We ran LDA on Co2RhFe3 (space group Pmma, #51) (uniaxially strained by +1.6% along [001]) and found that its magnetic moment is 2.19 μ_B/atom.